Calculated properties

2H-Si by DFT-PBEsol => computed lowest direct bandgap 1.004 eV [lab value: Si (phase not stated): smallest direct gap = 3.4 eV (4.2 K, at Γ point)]
In2PI [P-6m2] by HSE06@PBE => computed lowest direct bandgap 0.817 eV